Calculated properties

Crystal	Symmetry	System	Functional	E_vac − E_F [eV]
hexagonal TaSc3N4(10-12)	P63/mmc, no. 194	-	r2SCAN+rVV10	3.16
orthorhombic Al4CoMg(011)	Cmcm, no. 63	-	r²SCAN	3.81
orthorhombic TiSCl(001)	Pmmn, no. 59	-	r2SCAN+rVV10	5.55
hexagonal Ni3Ti2Si(11-22)	P63/mmc, no. 194	no spin	GGA-PBEsol	4.42